Computed values

Crystal	Symmetry	Theory	Result
Mg12ZnGa3	P4/mmm	DFT (r2SCAN)	nearest-neighbour spacing d(Mg–Mg) 3.04 angstrom; Mg–Zn nearest-neighbor distance 3.04 angstrom; Mg–Ga nearest-neighbor distance 3.05 angstrom
Y5AsTe4	I4/mmm	r2SCAN+rVV10	Y–As nearest-neighbor distance 2.76 angstrom; Y–Te nearest-neighbor distance 3.03 angstrom
ScNi4Rh	F-43m	DFT (r2SCAN)	nearest-neighbour spacing d(Ni–Ni) 2.35 angstrom; Ni–Rh nearest-neighbor distance 2.77 angstrom; Sc–Ni nearest-neighbor distance 2.78 angstrom
HfS	P63/mmc	DFT (r2SCAN)	Hf–S nearest-neighbor distance 2.61 angstrom
Ta2Co2Zn	P4/mbm	DFT (r2SCAN)	Ta–Co nearest-neighbor distance 2.47 angstrom; Co–Zn nearest-neighbor distance 2.71 angstrom
YMgPd	P-62m	DFT (r2SCAN)	Mg–Pd nearest-neighbor distance 2.72 angstrom; Y–Pd nearest-neighbor distance 3.03 angstrom
BaRhInGe	P4/nmm	DFT (r2SCAN)	Rh–Ge nearest-neighbor distance 2.45 angstrom; nearest-neighbour spacing d(In–In) 2.97 angstrom; Ba–Ge nearest-neighbor distance 3.41 angstrom
FrCOF3	P21/c	DFT (r2SCAN)	C–O nearest-neighbor distance 1.22 angstrom; C–F nearest-neighbor distance 1.41 angstrom; Fr–O nearest-neighbor distance 3.14 angstrom
TiNbAs	Pmmn	DFT (r2SCAN)	Ti–As nearest-neighbor distance 2.55 angstrom; nearest-neighbour spacing d(Nb–Nb) 2.68 angstrom
Ba2MnGaS5	Cmc21	r2SCAN+rVV10	Ga–S nearest-neighbor distance 2.22 angstrom; Mn–S nearest-neighbor distance 2.30 angstrom; Ba–S nearest-neighbor distance 3.07 angstrom
Ca2AgAl2	C2/m	DFT (r2SCAN)	nearest-neighbour spacing d(Al–Al) 2.61 angstrom; Ag–Al nearest-neighbor distance 2.66 angstrom; Ca–Ag nearest-neighbor distance 3.19 angstrom; Ca–Al nearest-neighbor distance 3.19 angstrom
Pd6Al2B	Fm-3m	DFT (r2SCAN)	Pd–B nearest-neighbor distance 2.04 angstrom; Pd–Al nearest-neighbor distance 2.82 angstrom